{"formula": "RhPt12Sb3", "sg": "P4/mmm, tetragonal", "case": "antimony-121 Mössbauer spectra", "xc": "r²SCAN", "mean isomer shift against InSb [mm/s]": 0.73}
{"formula": "Co3AuSb12", "sg": "R-3, rhombohedral", "case": "antimony-121 Mössbauer spectra", "xc": "r2SCAN+rVV10", "mean isomer shift against InSb [mm/s]": -1.07}
{"formula": "AgSb3S5", "sg": "C2/m, monoclinic", "case": "antimony-121 Mössbauer spectra", "xc": "r²SCAN", "mean isomer shift against InSb [mm/s]": -7.37}
{"formula": "HfNbGe2Sb2", "sg": "P4mm", "case": "121Sb Mössbauer spectrum", "xc": "r²SCAN", "mean isomer shift against InSb [mm/s]": 0.60}
{"formula": "Sb2S3", "sg": "C2/m, monoclinic", "case": "antimony-121 Mössbauer spectra", "xc": "r2SCAN+rVV10", "mean isomer shift against InSb [mm/s]": -5.51}
{"formula": "Ba2Pt4BiSb3", "sg": "P-4m2", "case": "121Sb Mössbauer spectrum", "xc": "r2SCAN+rVV10", "mean isomer shift against InSb [mm/s]": 0.75}
{"formula": "LaY2ScSb4", "sg": "P2/m, monoclinic", "case": "antimony-121 Mössbauer spectra", "xc": "r2SCAN+rVV10", "mean isomer shift against InSb [mm/s]": 1.26}
{"formula": "La3Rh7Sb4", "sg": "C2/m, monoclinic", "case": "antimony-121 Mössbauer spectra", "xc": "r²SCAN", "mean isomer shift against InSb [mm/s]": 1.81}
{"formula": "SrSb", "sg": "P-62m, hexagonal", "case": "antimony-121 Mössbauer spectra", "xc": "r2SCAN+rVV10", "mean isomer shift against InSb [mm/s]": 0.54}
{"formula": "PdPt3Sb8", "sg": "R-3, rhombohedral", "case": "antimony-121 Mössbauer spectra", "xc": "r²SCAN", "mean isomer shift against InSb [mm/s]": -0.49}
{"formula": "HfZrIr2Sb2", "sg": "Pm, monoclinic", "case": "antimony-121 Mössbauer spectra", "xc": "r²SCAN", "mean isomer shift against InSb [mm/s]": 2.71}
{"formula": "CaHfZnSb3", "sg": "P2_1/m, monoclinic", "case": "antimony-121 Mössbauer spectra", "xc": "r2SCAN+rVV10", "mean isomer shift against InSb [mm/s]": 0.15}
{"formula": "Co4Sb3As", "sg": "Pmm2, orthorhombic", "case": "antimony-121 Mössbauer spectra", "xc": "r²SCAN", "mean isomer shift against InSb [mm/s]": 1.18}
{"formula": "SrZn2Sb2", "sg": "Pnma, orthorhombic", "case": "antimony-121 Mössbauer spectra", "xc": "r2SCAN+rVV10", "mean isomer shift against InSb [mm/s]": 1.06}
{"formula": "Cd2Sb3I", "sg": "C2/c, monoclinic", "case": "antimony-121 Mössbauer spectra", "xc": "r2SCAN+rVV10", "mean isomer shift against InSb [mm/s]": -0.67}
{"formula": "YSb3S6", "sg": "P21/m", "case": "121Sb Mössbauer spectrum", "xc": "r2SCAN+rVV10", "mean isomer shift against InSb [mm/s]": -5.74}